| Compound | Space group | System | Method | Remark | Result |
|---|---|---|---|---|---|
| Na2CoSnO4 | P2/m | Cl substituting for O (3-fold site), 1 in 16 | r2SCAN+rVV10 | doubtful: it includes the strain energy of another functional's geometry | substitutional energy 2.80 eV |
| Ag1 Nb1 S2 Se1 | Cmc2_1 | - | r²SCAN | - | formation energy per atom -0.75 eV atom⁻¹ |